Simulation summary

Crystal	Symmetry	Case	Functional	Remark	Result
CaPdIn4	Cmcm, No. 63	-	HSE06	-	calculated band gap 0.00 eV
KClF6	R-3	Br substituting for Cl, 1 in 4	GW (G0W0 from r2SCAN)	-	calculated widest gap near the Fermi level 6.425 eV; calculated gap between filled and empty levels 6.425 eV
Rb2Li2ZrTe4	C2, No. 5	neutral Li(Zr), 36-atom supercell	PBEsol	doubtful: the moment doesn't fit the electron count, so bands are partly filled on this k-mesh	net spin moment of the cell 0.749 μB; largest spin moment on one atom 0.107 μB
Sc2O2ClBr	Pmm2	sheet, 1 layer	r2SCAN+D3(BJ)	-	cleavage energy 0.23 J/m²
ScAlV2O8	I-4m2, No. 119	-	PBEsol	-	hole mass (harmonic mean over directions) 2.417 m_e
SrPd2Sb	Pnma, No. 62	-	LDA	-	density of states within about 0.4 eV of the Fermi level 0.335 states/eV per atom
corundum-type V2O3	-	(11-20) surface, film thickness 9.5 Å	HSE06	-	magnetic moment 0.80 μB per atom
MgY3Pd2CuAl2	Amm2, No. 38	neutral Cu(Pd), 36-atom supercell	r2SCAN+SOC	-	density of states within about 0.4 eV of the Fermi level 0.593 states/eV per atom
GdPdSb	P63mc, No. 186	(10-10) surface, film thickness 7.9 Å	HSE06	-	largest spin moment on one atom 7.108 μB
Mo6SnSe8	R-3, No. 148	Ga(Sn), sublattice concentration 1/4	r2SCAN	-	density of states within about 0.4 eV of the Fermi level 0.452 states/eV per atom
ordered Sr0.5Ca0.5Ag	P4/mmm, No. 123	K(Sr), sublattice concentration 1/8	PBEsol	-	density of states within about 0.4 eV of the Fermi level 0.656 states/eV per atom
Ti2TaMo6	C2/m, No. 12	(001) surface, film thickness 8.2 Å	r2SCAN	-	work function 3.71 eV
Zr3RuFe2	P4/mmm, No. 123	(101) surface, film thickness 9.0 Å	PBEsol	-	surface energy 2.66 J/m²
ordered In2.5Ga0.5N2Sb	Cm, No. 8	As(N) (site 3 of 4), x_As = 12.5%	MVS	-	density of states within about 0.4 eV of the Fermi level 0.079 states/eV per atom
RuIr3	P4/mmm	-	HSE06	-	density of states within about 0.4 eV of the Fermi level 0.703 states/eV per atom
La3ScO6	Amm2	Cl substituting for O (next to 2 Sc), 1 in 18	r2SCAN+D3(BJ)-ATM	-	net spin moment of the cell 1 μB; largest spin moment on one atom 0.122 μB